Formula, Symmetry, Case, Functional, Remark, Result, lab value
GdScO3, "Pnma, orthorhombic", uniaxial strain ε = +0.8% along [010], GGA-PBEsol, -, directionally averaged hole effective mass (harmonic mean) 1.049 m0; maximum local spin moment 6.782 μ_B; total energy per atom referenced to zero strain 0.350 meV/atom; uniaxial stress (tension positive) 1.388 GPa, -
Si3CO8, "C2, monoclinic", "under biaxial strain of +1.5% in the (001) plane, other dimensions fixed", GGA-PBEsol, -, "directionally averaged hole effective mass (harmonic mean) 2.194 m0; total energy per atom referenced to zero strain 1.629 meV/atom; average in-plane normal stress (+ tensile, − compressive) 1.454 GPa", -
Na3VAs2Cl2, "Fmm2, orthorhombic", pressure: 0.5 GPa, vdW-DF-cx, -, directionally averaged hole effective mass (harmonic mean) 0.408 m0, -
tetragonal LaVO4, I41/amd, +2% biaxial strain in the (100) plane, GGA-PBEsol, doubtful, directionally averaged hole effective mass (harmonic mean) 1.460 m0, -
RbAu, "Pm-3m, cubic", -, PBE+SOC, -, directionally averaged hole effective mass (harmonic mean) 0.200 m0, -
Zn4GeSi3N8, "P-4, tetragonal", -, LDA, doubtful, directionally averaged hole effective mass (harmonic mean) 0.744 m0, -
Al2B4N3As3, Amm2, -, LDA, doubtful: the gap is so narrow that the bands may be inverted, directionally averaged hole effective mass (harmonic mean) 0.488 m0, -
KAgTe, "P4/nmm, tetragonal", -, RPBE, -, directionally averaged hole effective mass (harmonic mean) 0.368 m0, -
wurtzite ZnSe, "P6_3mc, hexagonal", -, WC, -, directionally averaged hole effective mass (harmonic mean) 0.242 m0, "ZnSe (phase not stated): hole mass = 0.6 m_e (300 K, zincblende and wurtzite not distinguished)"
MgSO4, Cmcm, -, GGA-PBEsol, doubtful, directionally averaged hole effective mass (harmonic mean) 2.110 m0, -
CsKO, "F-43m, cubic", -, LDA, -, directionally averaged hole effective mass (harmonic mean) 2.010 m0; elastic stiffness constant C11 73.61 GPa; elastic stiffness constant C12 14.13 GPa; elastic stiffness constant C44 -0.75 GPa, -
In2Ga2AlP5, "R3m, rhombohedral", -, SCAN, -, directionally averaged hole effective mass (harmonic mean) 0.245 m0, -
MgZnGe2O6, "R3, rhombohedral", +2.4% axial strain along [11-20] at fixed cross-section, LDA, doubtful, directionally averaged hole effective mass (harmonic mean) 2.507 m0, -
BeZnS2, "R3m, rhombohedral", "biaxial ε_∥ = +2%, (0001) plane", PBE+U, -, "directionally averaged hole effective mass (harmonic mean) 0.497 m0; total energy per atom referenced to zero strain 6.554 meV/atom; average in-plane normal stress (+ tensile, − compressive) 3.123 GPa", -
RbIF2, "R-3m, rhombohedral", -, GGA-PBEsol, -, directionally averaged hole effective mass (harmonic mean) 2.001 m0, -
ordered GaSe0.25S0.75, "P3m1, trigonal", -, GGA-PBE, -, directionally averaged hole effective mass (harmonic mean) 0.352 m0, -